formula; space group; system; theory; remark; formation energy E_f [eV]
Ta7Mo; P2/m; neutral Mo-on-Ta antisite (site 2 of 4), Ta-rich limit, 32-atom supercell; r2SCAN+SOC; doubtful: it includes the strain energy of another functional's geometry; -0.03
TaMnIrRh; I-4m2; neutral Ir-on-Ta antisite, 32-atom cell, chemical potentials of the pure elements; r2SCAN; doubtful: it includes the strain energy of another functional's geometry; 0.45
Zr3Ir2NiZn2Ga; Cm; neutral Ga-on-Ir antisite, 27-atom cell, chemical potentials of the pure elements; rev-vdW-DF2; doubtful: it includes the strain energy of another functional's geometry; 0.81
Cd7ZnS7Te; R3m; neutral vacancy on the S sublattice (site 6 of 7), 48-atom cell, chemical potentials of the pure elements; PBEsol+D3; doubtful: it includes the strain energy of another functional's geometry; 3.49
LaGa3; P63/mmc; neutral vacancy on the Ga sublattice, Ga-rich limit, 24-atom supercell; PET-MAD-S 1.6 (machine-learned potential); -; 0.90
Y2Se3 (yttrium(III) selenide); C2/m; neutral vacancy on the Y sublattice (site 1 of 3), Se-rich limit, 30-atom supercell; TM; doubtful: it includes the strain energy of another functional's geometry; 3.56
Al4PAsSb2; R3m; neutral vacancy on the Al sublattice (next to 1 P and 3 Sb), 32-atom cell, chemical potentials of the pure elements; r2SCAN; doubtful; 2.67
WMo3S7Te; Pm; neutral native Te interstitial, 24-atom cell, chemical potentials of the pure elements; optB88-vdW; doubtful: it includes the strain energy of another functional's geometry; 3.18
ScHCl; R-3m; neutral native Cl interstitial, 24-atom cell, chemical potentials of the pure elements; HSE06+D3(BJ); doubtful: it includes the strain energy of another functional's geometry; 1.46
Be2Zn3Se5; R3m; neutral vacancy on the Se sublattice (site 4 of 5), 40-atom cell, chemical potentials of the pure elements; HSE06; -; 5.28
Ca2Rh6B; Fm-3m; neutral vacancy on the Rh sublattice, 36-atom cell, chemical potentials of the pure elements; SCAN+rVV10; doubtful: it includes the strain energy of another functional's geometry; 1.42
CuBiMo2O8; P1; neutral Bi-on-Mo antisite (5-fold site), 36-atom cell, chemical potentials of the pure elements; WC; doubtful: it includes the strain energy of another functional's geometry; 4.92